- Y3GeN (space group Pm-3m): PET-OMat-S (machine-learned potential) ΔEf -1.04 eV atom⁻¹
- Cd6ZnTe7 (space group R3m): MACE-MPA-0 (machine-learned potential) ΔEf -0.48 eV atom⁻¹
- Cu2SiS4 (space group I-42m): HSE (remark: doubtful: it includes the strain energy of another functional's geometry) ΔEf -0.28 eV atom⁻¹
- Sr3Al3Si2VO14 (space group P321): r²SCAN ΔEf -3.25 eV atom⁻¹
- CoPt4Ni3Si4 (space group Pm): vdW-DF-C09 (remark: doubtful: it includes the strain energy of another functional's geometry) ΔEf -0.61 eV atom⁻¹
- H8As2ClF (space group F-43m): GGA-PBEsol ΔEf -0.20 eV atom⁻¹
- Ta2SnS4Se2 (space group P3m1): vdW-DF3-opt2 ΔEf -0.75 eV atom⁻¹
- Co13Sn3 (space group Pm-3m): r²SCAN ΔEf 0.08 eV atom⁻¹